Simulation summary

cubic Eu4RuRh6Si6 in Im-3m | PBE+U | formation energy: -0.60 eV per atom
hexagonal Ge3C in P-6m2 | PBE | formation energy: 0.58 eV per atom